DFT results

We ran DFT (PBE) on a slab model of the (0001) surface of Al (about 12 Å thick, with indium in place of the outermost aluminum) and found that its mean distance to the nearest neighbour is 2.840 Å, its height between the outermost atoms is 10.52 Å and its distance from a replaced site to the nearest atom of the rest of the film is 3.293 Å.
We ran HSE06@PBE on a sheet of BiSbS3 (R3m) (2 layers) and found that its computed band gap is 1.1 eV.